{"formula": "SmTaON2", "sg": "Pmn2_1, orthorhombic", "xc": "GW (G0W0@r²SCAN)", "remark": "4f levels left out", "computed band gap [eV]": 2.38}
{"formula": "Bi2O3", "sg": "P1", "measured": "Bi2O3 (α, monoclinic, P21/c): band gap 2.8 eV", "xc": "HSE06 hybrid DFT", "computed band gap [eV]": 3.11}
{"formula": "K2SiO3", "sg": "Cmcm", "xc": "HSE06 hybrid DFT", "computed band gap [eV]": 5.57}
{"formula": "CaSn2Te3", "sg": "Immm", "xc": "r²SCANh", "computed band gap [eV]": 1.03}